r2SCAN+rVV10 predicts that trigonal Mo2STe3 (P-3m1) (-3% (0001) biaxial strain) has a calculated band gap of 0.0 eV. vdW-DF3-opt2 predicts that CdInGaSnAs4 (I-4) has a calculated band gap of 0.0 eV. HSE06 hybrid DFT gives anatase (O2Ti) a calculated band gap of 3.6 eV. Experiment gives it a band gap of 3.2 eV (anatase, bulk). HSE06 hybrid DFT gives rhombohedral AlGa3Mg2O8 (R3m) ((0001) biaxial strain, ε∥ = -2.25%, ε⊥ = 0) a calculated band gap of 5.3 eV. B3PW91 predicts that monoclinic Mo3S2SeTe3 (Cm) (under 6 GPa pressure) has a calculated band gap of 1.2 eV. r2SCAN+D3(BJ) predicts that rhombohedral AlLuO6Y2 (R-3) (with the lattice vectors of La2LuAlO6) has a calculated band gap of 4.7 eV. HSE06 hybrid DFT predicts that hexagonal CaSnZn (P6_3/mmc) has a calculated band gap of 0.0 eV. DFT (PBEsol) gives orthorhombic Ca2F6Hg (Immm) (+2.4% (001) biaxial strain) a calculated band gap of 3.1 eV. HSE06 hybrid DFT gives SrAgO2 (P4/mmm) (+0.8% uniaxial strain along [001]) a calculated band gap of 0.0 eV. rMS-RPBEl gives tetragonal scheelite BiVO4 (I41/a) a calculated band gap of 2.3 eV. PBE0-1/3 gives orthorhombic BaMgO2 (Pnma) a calculated band gap of 6.3 eV. HSE06 hybrid DFT predicts that monoclinic O3PbZr (P2_1/m) has a calculated band gap of 3.9 eV. HISS+SOC predicts that trigonal Hg2PbS6Sn3 (P-31m) (remark: doubtful: it relaxed to a cell whose proportions differ from the given one's by over 8%) has a calculated band gap of 0.0 eV. HSE06 hybrid DFT gives monoclinic MoO3 (Cc) (remark: doubtful) a calculated band gap of 3.6 eV. Experimentally, MoO3 (Pnma) has a band gap of 2.9 eV. DFT-LDA gives MgCd2Zn5S8 (P3m1) (on the lattice of MgCd2Zn5Se8) a calculated band gap of 1.0 eV. HISS gives cubic Cs2HfI6 (Fm-3m) a calculated band gap of 3.5 eV. HSE06 hybrid DFT gives NbIrPb (F-43m) a calculated band gap of 1.4 eV. DD-RSH-CAM predicts that rhombohedral CrF6 (R-3) has a calculated band gap of 5.7 eV. HSE06 hybrid DFT predicts that monoclinic NOP (Cc) (+3% (001) biaxial strain) has a calculated band gap of 6.6 eV. GW (G0W0@r2SCAN) gives MgSiO3 (R32) (at 8 GPa) a calculated band gap of 8.8 eV. Measurements on MgSiO3 (enstatite, Pbca) at ambient pressure find a band gap of 8.8 eV (300 K, normal-incidence specular reflectance). HSE03+SOC predicts that NaCaMgInBr6 (R3) has a calculated band gap of 3.8 eV. HSE06 hybrid DFT predicts that trigonal CNVW (P3m1) has a calculated band gap of 0.0 eV. DFT-LDA gives cubic AgCdY2 (Fm-3m) a calculated band gap of 0.0 eV. HSE06 hybrid DFT predicts that tetragonal AgCaSi2Zn (I-4m2) (+1.5% (001) biaxial strain) has a calculated band gap of 0.0 eV. HSE06 hybrid DFT predicts that LuHf2NbO8 (I-4) has a calculated band gap of 5.0 eV. DFT-LDA predicts that monoclinic Ag2AuCoO4 (Pm) (with the lattice vectors of Na2AuCoO4) (remark: doubtful: the gap is so narrow that the bands may be crossed or inverted) has a calculated band gap of 0.1 eV. GW (G0W0@r2SCAN) predicts that ScGaO3 (R-3) has a calculated band gap of 6.8 eV. mBEEF gives K2BaTa2O7 (I4/mmm) a calculated band gap of 2.5 eV. HISS predicts that orthorhombic Cu3Ni (Cmmm) has a calculated band gap of 0.0 eV. Experiment gives Cu0.75Ni0.25 (alloy, Fm-3m) a band gap of 0 eV (metallic, no gap). WC gives tetragonal As4BeGe2Zn (I-4) (shear strain of +6.75% between the [100] and [001] directions) (remark: doubtful: the gap is so narrow that the bands may be crossed or inverted) a calculated band gap of 0.1 eV. HSE06 hybrid DFT predicts that tetragonal Co2Ge2Zr (I4/mmm) (-1.6% (110) biaxial strain) has a calculated band gap of 0.0 eV. revTPSS gives Ta3C2P (P63/mmc) (on the lattice of Zr3C2P) a calculated band gap of 0.0 eV.